We ran ωB97M-V//ωB97X-D3(BJ) on gaseous Ni((CH3)3CNH)Cl (remark: the singlet is spin-contaminated, so the true gap may be twice this) and found that its singlet energy relative to the triplet is 45.5 kJ mol⁻¹.
We ran PBE0-D3(BJ)//ωB97X-D3(BJ) on gaseous Re(SiClF2)Cl4 (remark: the singlet is spin-contaminated, so the true gap may be twice this; strong spin-orbit coupling is left out) and found that its singlet energy relative to the triplet is 26.7 kJ mol⁻¹.
We ran PBE0-D3(BJ)//ωB97X-D3(BJ) on gaseous Ni((CH3)3CNH)Cp (remark: the singlet is spin-contaminated, so the true gap may be twice this) and found that its singlet energy relative to the triplet is 37.1 kJ mol⁻¹.
When gaseous Ru(NH2)2Cl4 is calculated with ωB97M-V//ωB97X-D3(BJ) (remark: the singlet is spin-contaminated, so the true gap may be twice this; spin-contaminated; a species has a lower, rearranged form), the singlet energy relative to the triplet is 3.0 kJ mol⁻¹.